Simulation summary

When tricarbonyl(cycloheptatriene)molybdenum adsorbed on a full inhibitor layer of trimethoxy(propyl)silane (bound by Si(nPr)(OMe)3 → SiC5H13O2* + CH2O* + ½ H2; 2.0 per nm²), less one molecule per cell, on clean Mo(110) surface (A = 1.54 nm² per cell) is calculated with rev-vdW-DF2//r2SCAN+rVV10 (remark: not checked against measurements; a structure isn't fully relaxed), the molecular ΔE_ads (negative for binding) is -2.06 eV.
We ran PBE0-D3(BJ)//ωB97X-D3(BJ) on the gas-phase dissociative electron attachment e⁻ + RuOCl → RuCl⁻ + O (remark: not checked against measurements; a ground state's spin is unsure) and found that its thermochemical threshold at 0 K is 3.26 eV.
We ran optB88-vdW//rev-vdW-DF2 on the surface reaction ScCl3* + AlI2* ⟶ AlClI2* + ScCl2* on the Al/Sc-terminated Al3Sc(111) slab (remark: the same calculation in rev-vdW-DF2 missed its lab check; the barrier may be too low, as DFT didn't follow the whole path; the top lies below the separated reactants or products) and found that its reaction barrier referenced to the separately adsorbed reactants is 0.56 eV.
When a pair of neutral S and Ca atoms in vacuum (lowest electronic state found, head-on collision, vs. center-of-mass energy) is calculated with scalar-relativistic CCSD(T) (remark: not checked against measurements), the turning-point distance for a collision energy of 1 eV is 1.788 Å, the turning-point distance for a collision energy of 3 eV is 1.702 Å, the turning-point distance for a collision energy of 10 eV is 1.517 Å, the turning-point distance for a collision energy of 100 eV is 0.956 Å, the turning-point distance for a collision energy of 300 eV is 0.701 Å and the turning-point distance for a collision energy of 1000 eV is 0.4495 Å.